Computed values

| Crystal | System | Method | Remark | Result |
|---|---|---|---|---|
| free pair of neutral helium and nickel atoms | lowest-lying state found, unrestricted orbitals | scalar-relativistic Hartree-Fock | unlike r2SCAN's | net number of unpaired spins (1 Å apart) 2; net number of unpaired spins (1.1 Å apart) 2; net number of unpaired spins (1.2 Å apart) 2; net number of unpaired spins (1.3 Å apart) 2; net number of unpaired spins (1.4 Å apart) 2 |
| free pair of neutral tin and cesium atoms | lowest-lying state found, unrestricted orbitals | scalar-relativistic r2SCAN | spin-contaminated, so the true ground state's may differ | net number of unpaired spins (0.4 Å apart) 1 |